Calculated properties

formula; space group; theory; result
Mg3MnSe4 (magnesium manganese selenide); Pmn21; r2SCAN+rVV10 and HSE06; "11 component of the elastic stiffness tensor in Voigt notation 74.8 GPa; 12 component of the elastic stiffness tensor in Voigt notation 44.1 GPa; 13 component of the elastic stiffness tensor in Voigt notation 38.3 GPa; 22 component of the elastic stiffness tensor in Voigt notation 74.7 GPa; 23 component of the elastic stiffness tensor in Voigt notation 38.4 GPa; 33 component of the elastic stiffness tensor in Voigt notation 77.6 GPa"
Bi3 O9 Sb1 Ti1; P21; r2SCAN; "44 component of the elastic stiffness tensor in Voigt notation 52.7 GPa; 55 component of the elastic stiffness tensor in Voigt notation 67.6 GPa; 66 component of the elastic stiffness tensor in Voigt notation 77.2 GPa; 15 component of the elastic stiffness tensor in Voigt notation -1.4 GPa; 25 component of the elastic stiffness tensor in Voigt notation 5.3 GPa; 35 component of the elastic stiffness tensor in Voigt notation -9.8 GPa"
HoAgTe2 (holmium silver telluride); P-421m; r2SCAN+rVV10 and r2SCAN; "11 component of the elastic stiffness tensor in Voigt notation 72.3 GPa; 12 component of the elastic stiffness tensor in Voigt notation 35.1 GPa; 13 component of the elastic stiffness tensor in Voigt notation 40.1 GPa; 33 component of the elastic stiffness tensor in Voigt notation 67.1 GPa; 44 component of the elastic stiffness tensor in Voigt notation 28.8 GPa; 66 component of the elastic stiffness tensor in Voigt notation 40.2 GPa"
Ba3SrSi2 (barium strontium silicide); Pmc21; r2SCAN; "44 component of the elastic stiffness tensor in Voigt notation 13.7 GPa; 55 component of the elastic stiffness tensor in Voigt notation 18.3 GPa; 66 component of the elastic stiffness tensor in Voigt notation 7.9 GPa"
Zn4MnTe5; Cm; r2SCAN+rVV10 and PBEsol+U; "44 component of the elastic stiffness tensor in Voigt notation 25.9 GPa; 55 component of the elastic stiffness tensor in Voigt notation 21.8 GPa; 66 component of the elastic stiffness tensor in Voigt notation 16.5 GPa; 15 component of the elastic stiffness tensor in Voigt notation 2.5 GPa; 25 component of the elastic stiffness tensor in Voigt notation 5.8 GPa; 35 component of the elastic stiffness tensor in Voigt notation -8.2 GPa"
boehmite (aluminum oxyhydroxide); Cmc21; r2SCAN+rVV10 and r2SCAN; "44 component of the elastic stiffness tensor in Voigt notation 115 GPa; 55 component of the elastic stiffness tensor in Voigt notation 140 GPa; 66 component of the elastic stiffness tensor in Voigt notation 19.8 GPa"
BeCN2; I-4m2; r2SCAN; "11 component of the elastic stiffness tensor in Voigt notation 219 GPa; 12 component of the elastic stiffness tensor in Voigt notation 8.2 GPa; 13 component of the elastic stiffness tensor in Voigt notation 83.5 GPa; 33 component of the elastic stiffness tensor in Voigt notation 475 GPa; 44 component of the elastic stiffness tensor in Voigt notation 10.4 GPa; 66 component of the elastic stiffness tensor in Voigt notation 25.3 GPa"
As7 Ga8 Sb1; F-43m; r2SCAN; "11 component of the elastic stiffness tensor in Voigt notation 112 GPa; 12 component of the elastic stiffness tensor in Voigt notation 48.0 GPa; 44 component of the elastic stiffness tensor in Voigt notation 57.2 GPa"
As1 La1 S3; Pna21; r2SCAN; "11 component of the elastic stiffness tensor in Voigt notation 79.8 GPa; 12 component of the elastic stiffness tensor in Voigt notation 35.7 GPa; 13 component of the elastic stiffness tensor in Voigt notation 37.0 GPa; 22 component of the elastic stiffness tensor in Voigt notation 54.5 GPa; 23 component of the elastic stiffness tensor in Voigt notation 34.6 GPa; 33 component of the elastic stiffness tensor in Voigt notation 82.0 GPa"
calcium amidoborane; C2; r2SCAN+rVV10 and r2SCAN; "44 component of the elastic stiffness tensor in Voigt notation 3.9 GPa; 55 component of the elastic stiffness tensor in Voigt notation 4.1 GPa; 66 component of the elastic stiffness tensor in Voigt notation 18.6 GPa; 15 component of the elastic stiffness tensor in Voigt notation -0.1 GPa; 25 component of the elastic stiffness tensor in Voigt notation 0.0 GPa; 35 component of the elastic stiffness tensor in Voigt notation -2.0 GPa"
wurtz-stannite Cu2MnSiSe4; -; r2SCAN and HSE06; "11 component of the elastic stiffness tensor in Voigt notation 103 GPa; 12 component of the elastic stiffness tensor in Voigt notation 51.6 GPa; 13 component of the elastic stiffness tensor in Voigt notation 45.0 GPa; 22 component of the elastic stiffness tensor in Voigt notation 97.7 GPa; 23 component of the elastic stiffness tensor in Voigt notation 44.0 GPa; 33 component of the elastic stiffness tensor in Voigt notation 122 GPa"
H1 Li1 O3 P1 Tl1; C2; r2SCAN+rVV10 and r2SCAN; "44 component of the elastic stiffness tensor in Voigt notation 13.3 GPa; 55 component of the elastic stiffness tensor in Voigt notation 8.2 GPa; 66 component of the elastic stiffness tensor in Voigt notation 10.5 GPa; 15 component of the elastic stiffness tensor in Voigt notation -1.7 GPa; 25 component of the elastic stiffness tensor in Voigt notation -3.6 GPa; 35 component of the elastic stiffness tensor in Voigt notation -6.4 GPa"
CdZnS2 (cadmium zinc sulfide); Pna21; r2SCAN; "44 component of the elastic stiffness tensor in Voigt notation 21.6 GPa; 55 component of the elastic stiffness tensor in Voigt notation 20.4 GPa; 66 component of the elastic stiffness tensor in Voigt notation 24.1 GPa"
GeO2N; Pm; r2SCAN+rVV10 and r2SCAN; 46 component of the elastic stiffness tensor in Voigt notation 1.0 GPa
Ba1 Mn2 O14 Si4 Sr2; C2; r2SCAN+U and HSE06; "11 component of the elastic stiffness tensor in Voigt notation 182 GPa; 12 component of the elastic stiffness tensor in Voigt notation 72.4 GPa; 13 component of the elastic stiffness tensor in Voigt notation 62.1 GPa; 22 component of the elastic stiffness tensor in Voigt notation 215 GPa; 23 component of the elastic stiffness tensor in Voigt notation 62.0 GPa; 33 component of the elastic stiffness tensor in Voigt notation 175 GPa"
CuZn2AlS4; I-42m; r2SCAN; "11 component of the elastic stiffness tensor in Voigt notation 112 GPa; 12 component of the elastic stiffness tensor in Voigt notation 66.8 GPa; 13 component of the elastic stiffness tensor in Voigt notation 68.9 GPa; 33 component of the elastic stiffness tensor in Voigt notation 115 GPa; 44 component of the elastic stiffness tensor in Voigt notation 51.2 GPa; 66 component of the elastic stiffness tensor in Voigt notation 51.1 GPa"
RbVO2(SO4)·3H2O; P21; r2SCAN; "44 component of the elastic stiffness tensor in Voigt notation 12.8 GPa; 55 component of the elastic stiffness tensor in Voigt notation 17.5 GPa; 66 component of the elastic stiffness tensor in Voigt notation 17.7 GPa; 15 component of the elastic stiffness tensor in Voigt notation -5.3 GPa; 25 component of the elastic stiffness tensor in Voigt notation -2.3 GPa; 35 component of the elastic stiffness tensor in Voigt notation 4.0 GPa"
Ag2SiS3; Cc; r2SCAN; "44 component of the elastic stiffness tensor in Voigt notation 14.1 GPa; 55 component of the elastic stiffness tensor in Voigt notation 12.0 GPa; 66 component of the elastic stiffness tensor in Voigt notation 9.7 GPa; 15 component of the elastic stiffness tensor in Voigt notation 7.5 GPa; 25 component of the elastic stiffness tensor in Voigt notation -6.6 GPa; 35 component of the elastic stiffness tensor in Voigt notation -1.5 GPa"
brownmillerite dicalcium aluminate; -; r2SCAN; "11 component of the elastic stiffness tensor in Voigt notation 238 GPa; 12 component of the elastic stiffness tensor in Voigt notation 139 GPa; 13 component of the elastic stiffness tensor in Voigt notation 105 GPa; 22 component of the elastic stiffness tensor in Voigt notation 276 GPa; 23 component of the elastic stiffness tensor in Voigt notation 57.7 GPa; 33 component of the elastic stiffness tensor in Voigt notation 285 GPa"
Al1 As1 Ga2 Te3; Cm; r2SCAN+rVV10 and r2SCAN; "11 component of the elastic stiffness tensor in Voigt notation 95.5 GPa; 12 component of the elastic stiffness tensor in Voigt notation 13.4 GPa; 13 component of the elastic stiffness tensor in Voigt notation 23.0 GPa; 22 component of the elastic stiffness tensor in Voigt notation 95.1 GPa; 23 component of the elastic stiffness tensor in Voigt notation 26.3 GPa; 33 component of the elastic stiffness tensor in Voigt notation 79.0 GPa"
ε-vanadyl phosphate; Cc; r2SCAN; "11 component of the elastic stiffness tensor in Voigt notation 229 GPa; 12 component of the elastic stiffness tensor in Voigt notation 60.6 GPa; 13 component of the elastic stiffness tensor in Voigt notation 58.7 GPa; 22 component of the elastic stiffness tensor in Voigt notation 79.9 GPa; 23 component of the elastic stiffness tensor in Voigt notation 10.1 GPa; 33 component of the elastic stiffness tensor in Voigt notation 94.3 GPa"
In1 Sb1 Se1; Cm; r2SCAN+rVV10 and r2SCAN; "11 component of the elastic stiffness tensor in Voigt notation 26.4 GPa; 12 component of the elastic stiffness tensor in Voigt notation 10.3 GPa; 13 component of the elastic stiffness tensor in Voigt notation 12.6 GPa; 22 component of the elastic stiffness tensor in Voigt notation 66.7 GPa; 23 component of the elastic stiffness tensor in Voigt notation 15.0 GPa; 33 component of the elastic stiffness tensor in Voigt notation 37.1 GPa"
lithium pyrosilicate; P-421m; r2SCAN; "11 component of the elastic stiffness tensor in Voigt notation 174 GPa; 12 component of the elastic stiffness tensor in Voigt notation 76.1 GPa; 13 component of the elastic stiffness tensor in Voigt notation 46.3 GPa; 33 component of the elastic stiffness tensor in Voigt notation 127 GPa; 44 component of the elastic stiffness tensor in Voigt notation 58.1 GPa; 66 component of the elastic stiffness tensor in Voigt notation 94.8 GPa"
Al1 N1 O1 Zn1; Pca21; r2SCAN; "11 component of the elastic stiffness tensor in Voigt notation 236 GPa; 12 component of the elastic stiffness tensor in Voigt notation 108 GPa; 13 component of the elastic stiffness tensor in Voigt notation 90.1 GPa; 22 component of the elastic stiffness tensor in Voigt notation 207 GPa; 23 component of the elastic stiffness tensor in Voigt notation 91.1 GPa; 33 component of the elastic stiffness tensor in Voigt notation 223 GPa"